Simulation summary

interstitial H in amorphous InGaZnO4 (cooled at 3 K/ps), mean over samples, Fermi level at the conduction band minimum, against ½H2 by r2SCAN meta-GGA (remark: a learned potential made the glass; not checked against measurements) -> formation energy E^f[X^q] of the lowest-energy site, q = +1 -1.12 eV, lowest formation energy over sites at charge -1, considering only hydride configurations at -1 0.96 eV
clean TiN(100) surface, Cl atom (bonded to B, and to Ti of the surface; one of 3 alike) of intact adsorbed BCl3, surface coverage 0.86 nm⁻² by r2SCAN+rVV10 -> interatomic distance between bonded Cl and B atoms 1.91 Å, Cl–Ti bond length to the surface 2.73 Å, height z (z = 0 at the top heavy atom of the adsorbate-free surface) 2.5 Å
polar o-Hf₀.₅Zr₀.₅O₂ with 3.12% of the cations replaced by Mg and 1.56% of the O sites left vacant as compensation, (001) layer strained biaxially by +1%, random alloy modelled by a single Zr₁₆Hf₁₅MgO₆₃ SQS, no domain walls, long axis as 1 and polarization direction as 3, fluorite taken as the nonpolar reference by r2SCAN+rVV10 (remark: not checked against measurements) -> elastic modulus C11 324 GPa, elastic modulus C22 379 GPa, elastic modulus C33 372 GPa, elastic modulus C23 118 GPa, elastic modulus C13 94 GPa, elastic modulus C12 114 GPa
clean Si(001)-2×1 with one Ga atom at the nearest top-layer site of the same type, not bonded to the site, reaction PH3(g) → PH2* + H* (dissociative adsorption) at the two atoms of one dimer (bare Si and bare Si), periodic surface cell, 2.36 nm² by transition-state theory on RPBE//r2SCAN+rVV10 (remark: r2SCAN+rVV10 missed its lab check on barriers) -> base-10 logarithm of the per-site rate (s⁻¹, per free site) of barrier crossing from the gas at 1 Torr and 400 °C 1.7, base-10 logarithm of the per-site rate (s⁻¹, per free site) of barrier crossing from the gas at 1 Torr and 600 °C 1.9, base-10 logarithm of the per-site rate (s⁻¹, per free site) of barrier crossing from the gas at 1 Torr and 800 °C 2.0, base-10 logarithm of the per-site rate (s⁻¹, per free site) of barrier crossing from the gas at 1 Torr and 1000 °C 2.2
amorphous InGaZnO_x (In/Ga/Zn molar ratio 10/1/1), In atom (bonded to 6 O; 3.30 Å from the defect) at interstitial H (charge +1; as a hydroxyl; nearest metals Ga at 2.4 Å, In at 2.6 Å, In at 2.9 Å, In at 3.1 Å and In at 3.3 Å) by r2SCAN meta-GGA (remark: such values missed their lab check, which had only other elements; a learned potential made the glass; includes a lasting rearrangement of the glass) -> ¹¹⁵In NMR quadrupolar coupling parameter C_Q 327 MHz, asymmetry ηQ of the quadrupole coupling tensor 0.51
the Σ19 (116)[1-10] symmetric tilt grain boundary in bcc Mo by r2SCAN meta-GGA (remark: this method missed its lab check) -> interfacial energy of the grain boundary 2.155 J/m2, excess volume per area, ΔV/A 0.30 Å
β-phase Ga₂O₃ (C2/m) doped on Ga sites to Al/(Al + Ga) = 2.5 at.% (9.5×10²⁰ Al atoms/cm³), periodic array of neutral dopants, site beside 6 O, at the undoped r2SCAN lattice, a competing form, moved to the site beside 4 O, site symmetry m by r2SCAN meta-GGA (remark: not checked against measurements) -> energy relative to the preferred form with site symmetry m 0.06 eV, average distance from Al to its nearest neighbors 1.774 Å, smallest interatomic separation between Al and its nearest neighbors (NN) 1.765 Å, length of the longest bond between aluminum and its nearest neighbours 1.800 Å, off-centre displacement of aluminum 0.01 Å
Ga₂O₃ in the amorphous phase, O atom (bonded to 3 Ga at 1.86 to 2.00 Å), quenched, defect-free, sample ID 1 by HSE06 on r2SCAN geometries (remark: such values missed their lab check; a learned potential made the glass) -> ¹⁷O quadrupolar coupling constant C_Q 6.49 MHz
the gas-phase dissociative electron attachment e⁻ + InF3(OMe2) → InF2(OMe2) + F⁻ by B2GP-PLYP-D3(BJ)//ωB97X-D3(BJ) (remark: not checked against measurements) -> thermodynamic threshold energy at 0 K 1.33 eV
gas-phase dissociative electron attachment e⁻ + B(OiPr)3 → B(OiPr)2 + OiPr⁻ by r2SCAN-D4//ωB97X-D3(BJ) (remark: not checked against measurements) -> thermodynamic threshold energy at 0 K 3.82 eV
oxygen-vacancy–fluorine complex near the interface of an amorphous Al₂O₃ film on amorphous InGaZnO₄, 1.6 Å into the a-InGaZnO₄ from interface 2 by r2SCAN meta-GGA (remark: one site in one model; includes a wider rearrangement of the stack; a lower structure may be missing; not checked against measurements) -> E_bind (> 0 if bound) relative to interstitial F 6.3 Å into amorphous InGaZnO₄, EF at VBM (a-InGaZnO₄) 0.49 eV, Eb (positive if bound) vs. interstitial F 6.3 Å into amorphous InGaZnO₄, EF at mid-gap of amorphous InGaZnO₄ 1.27 eV, F dissociation energy to interstitial F 6.3 Å into a-InGaZnO₄, EF at the CBM of a-InGaZnO₄ 1.27 eV
amorphous InGaZnO_x (In/Ga/Zn molar ratio 3/1/1), O atom (bonded to 3 In and 1 Zn at 1.93 to 2.37 Å), quenched, defect-free, sample ID 2 by HSE06 on r2SCAN geometries (remark: such values missed their lab check; a learned potential made the glass) -> ¹⁷O quadrupolar coupling constant C_Q 1.87 MHz
P21/c ZrO₂ with 9.38% of the cations replaced by Sr, charge-balanced by O vacancies at 4.69% site concentration, relaxed lattice parameters and positions (zero stress), one Zr₂₉Sr₃O₆₁ SQS, no configurational averaging by r2SCAN+rVV10 (remark: not checked against measurements) -> direction-averaged optical permittivity 4.67
(0001)-oriented wurtzite Al₀.₆₇Sc₀.₃₃N between shorted (111)-oriented aluminum electrodes, 8 cation planes thick, ordered alloy with zigzag chains of the rarer cation, fcc Al strained to fit the film, abrupt single-domain model, with 1/3 H added for each outermost cation at its top interface, polarized away from the top interface, planes counted from the interface that the polarization points away from by r2SCAN+rVV10 (remark: not checked against measurements; an electrode reconstructed) -> layer-projected DOS at the Fermi energy, cation layer 7 0.010 per eV per cation, layer-projected DOS at the Fermi energy, cation layer 8 0.065 per eV per cation
gas-phase dissociative electron attachment e⁻ + SiMe2(NCO) → SiMe(NCO) + CH3⁻ by CCSD(T)//ωB97X-D3(BJ) (remark: not checked against measurements) -> thermodynamic threshold energy at 0 K 2.32 eV
gas-phase dissociative electron attachment e⁻ + TaF5(OMe2) → TaF4(OMe2)⁻ (as loosely held pieces) + F by ωB97M-V//ωB97X-D3(BJ) (remark: not checked against measurements) -> thermodynamic threshold energy at 0 K 4.92 eV
In-substituted wurtzite AlN (33.3% cation-site substitution), (0001) film, in-plane biaxial strain -3%, a single quasi-random Al₃₂In₁₆N₄₈ configuration by r2SCAN+rVV10 -> volume per cation site 22.78 Å^3, c/a axial ratio 1.692, mean wurtzite internal parameter u 0.3706, mean biaxial stress (tension positive) -13.0 GPa
amorphous InGaZnO_x (In/Ga/Zn molar ratio 4/2/3), O atom (bonded to 2 Ga and 1 Zn; 2.68 Å from the defect) at interstitial H (charge -1; as H on metal; nearest metals Ga at 1.8 Å, In at 1.8 Å, Zn at 2.5 Å, In at 2.8 Å and Ga at 2.8 Å) by r2SCAN meta-GGA (remark: not checked against measurements; a learned potential made the glass; usually not the lowest form at this charge; without the cell's charged background, about 0.2 eV higher per unit of positive charge; with the core hole its sign may differ) -> O 1s BE shift (initial state only) vs. mean O BE of the defect-free film -0.12 eV, O 1s binding energy shift without final-state effects, relative to the same atom in the absence of the defect -0.21 eV
HfO₂(1̄11) (monoclinic, hydroxylated, 2.3 terminal OH nm⁻² + 2.3 bridging OH nm⁻²), Hf atom (in Cl3Hf; bonded to 3 Cl, and to 3 O of the surface) of reacted HfCl4 (split into Cl3Hf (on Hf and O) and Cl (on Hf)), surface coverage 0.76 nm⁻² by r2SCAN ΔSCF on r2SCAN+rVV10 geometries (remark: not checked against measurements; other products may be lower; less sure for a transition metal in a compound) -> Hf 4f7/2 CLS relative to Hf coordinated to 4 Cl in an isolated HfCl₄ molecule -2.35 eV, initial-state component of the Hf 4f7/2 binding energy shift with respect to Hf coordinated by 4 Cl atoms in gaseous HfCl₄ -1.12 eV, Hf 4f7/2 final-state shift (screening part only) vs. Hf bonded to 4 Cl in HfCl₄(g) -1.23 eV
the reaction Ti(C2H5)Cl3* → TiCl3* + C2H5* on Al-terminated Al3Ti(110) by r2SCAN+rVV10//rev-vdW-DF2 (remark: this method puts whole depositions too far uphill; may include the slab's own magnetism) -> reaction energy with each species adsorbed separately 0.31 eV
anatase-type TiO₂ with Sn occupying 1 of the Ti sites in 8 formula units, (101) film at -2% biaxial strain, space group Cm, the ideal anatase cell's axes, single domain at 0 K and fixed strain by DFT-LDA (remark: the same calculation in r2SCAN+rVV10 missed its lab check) -> min. principal dielectric constant (static) 20.7, intermediate principal static relative permittivity 34.7, static relative permittivity εr (maximum principal value) 54.4
gas-phase reaction AlMe3 + H2S → AlMe2(SH) + CH4 by PBE0-D3(BJ) (remark: not checked against measurements) -> heat of reaction at 298 K (ΔH, negative if exothermic) -123.6 kJ mol⁻¹, entropy change of the reaction at 298 K and 1 bar -11 J/(mol K)
amorphous WO3 with 4.1 OH per nm² (a model of tungsten's native oxide), reaction Hf(NO3)4 → Hf(NO3)3* + NO3*, 1.46 nm² cell by r2SCAN+rVV10 (remark: not checked against measurements; one patch of a glass that a learned potential made) -> annealed-surface reaction energy, separated reactants to adsorbed products -1.31 eV
methylated amorphous SiO2 (a model of SiOCH), with 2.8 Si-CH3 and 1.4 OH per nm², carrying the product of O-H* + Ru(C6H6)(chd) → O-Ru(C6H6)(chd·H)*, reaction Ru(C6H6)(chd·H)* + H2 → RuH(C6H6)* + chd·H2, 1.45 nm² supercell, gas pressure 10 Pa by transition-state theory on HSE06-D3(BJ)//r2SCAN+rVV10 (remark: not checked against measurements; a lower path may exist; an unconfirmed saddle; one patch of a glass that a learned potential made; the saddle may be that of another motion; the slab may have a lower form; with estimated vibrations) -> log10 k_fwd (k_fwd in s⁻¹, adsorbed reactant) at 250 °C -1.8